initially bare C-type (bixbyite) Y2O3(111) after HCl adsorption to a surface coverage of 4.6 per square nanometer, removal of one surface atom as H2O(g), surface unit cell of 1.94 nm² / RPBE//r²SCAN+rVV10 (remark: not checked against measurements; a rebuilt layer, which a real surface needn't reach; an upper bound) / removal energy (at the easiest site found, with any ligands taken from the surface): 0.91 eV
14.4 O per nm² adsorbed on fully Cl-capped Ge(111) (one Cl on every topmost Ge), removal of one surface atom as GeO(g), surface unit cell of 1.25 nm² / RPBE//r²SCAN+rVV10 (remark: not checked against measurements; a rebuilt layer, which a real surface needn't reach; an upper bound) / removal energy (at the easiest site found, with any ligands taken from the surface): 3.19 eV
reconstructed hydroxylated tetragonal SrTiO3(001), SrO-terminated, with OH bridging two Sr and lattice OH, after adsorbing 6.6 HF per nm², removal of one surface atom as TiF4(g), surface unit cell of 1.21 nm² / HSE06//r²SCAN+rVV10 (remark: not checked against measurements; a rebuilt layer, which a real surface needn't reach; an upper bound) / removal energy (at the easiest site found, with any ligands taken from the surface): 5.54 eV
Si(111)–OH (one OH per topmost Si) after F substitution at 5.2 sites per nm², removal of one surface atom as SiF4(g), surface unit cell of 1.15 nm² / HSE06//r²SCAN+rVV10 (remark: not checked against measurements; an upper bound; its electronic state is in doubt) / removal energy (at the easiest site found, with any ligands taken from the surface): 5.02 eV
initially bare Ag(111), after adsorbing 13.9 O per nm², removal of one surface atom as AgO(g), 0.86 nm² cell / rev-vdW-DF2//r²SCAN+rVV10 (remark: not checked against measurements; a rebuilt layer, which a real surface needn't reach; an upper bound) / removal energy (at the easiest site found, with any ligands taken from the surface): 4.48 eV
Rh(100) + 13.9 F/nm² (adsorbed on the bare surface), removal of one surface atom as RhF3(g), surface unit cell of 1.15 nm² / RPBE//r²SCAN+rVV10 (remark: not checked against measurements; an upper bound) / removal energy (at the easiest site found, with any ligands taken from the surface): 0.88 eV
CoSi2(111) with Si–Co–Si trilayer termination and 16.4 O atoms nm⁻² adsorbed on the initially clean surface, removal of one surface atom as CoO(g), surface unit cell of 1.10 nm² / rev-vdW-DF2//r²SCAN+rVV10 (remark: not checked against measurements; a rebuilt layer, which a real surface needn't reach; an upper bound; r2SCAN+rVV10's magnetism here may be an artefact; the slab may be too thin) / removal energy (at the easiest site found, with any ligands taken from the surface): 8.54 eV
Ta(110) + 19.6 O/nm² (adsorbed on the bare surface), removal of one surface atom as Ta(g), surface unit cell of 0.92 nm² / r²SCAN+rVV10 (remark: not checked against measurements; a rebuilt layer, which a real surface needn't reach; an upper bound) / removal energy (at the easiest site found, with any ligands taken from the surface): 8.81 eV